At the HSE level, the Be$_{\mathrm{Si}}$–Sc$_{\mathrm{Si}}$ pair in 4H-SiC (4H polytype, charge 0, spin 1/2, on the quasi-cubic site of Si and the quasi-cubic site of Si, about C1 symmetry, nucleus: Sc with 5 C at 2.12 to 2.91 Å, part of the defect, 3.79 Å from the atom with the most spin) shows a ∫(ρ↑ − ρ↓) dV over the atom's Voronoi cell of 0.031 electrons, an atomic s spin population ρ$_{s}$ (PAW sphere) of 0.001 electrons, a l = 1 component of the spin population in the atom's PAW sphere of 0.010 electrons and an integrated d spin density inside the atomic PAW sphere of 0.014 electrons.